Calculated properties

formula	case	method	remark	projectile kinetic energy at 84.9 fs [eV]	projectile kinetic energy at 128.6 fs [eV]	projectile kinetic energy at 211.8 fs [eV]	projectile kinetic energy at 294.2 fs [eV]	projectile kinetic energy at 358.3 fs [eV]	projectile kinetic energy at 407.1 fs [eV]
uncovered Mo(110) substrate	one impact of a neutral 25 eV Xe atom, normal incidence, aimed 0.1 Å from the topmost Mo atom, impact parameters 0.10 Å to top-layer Mo and 1.47 Å to Mo lying 2.1 Å below the top, slab temperature 0 K, depth measured from the topmost host atom (negative above it)	r2SCAN molecular dynamics	the total energy wasn't well conserved; one trajectory, not a mean	0.11	0.08	0.29	0.98	4.78	4.79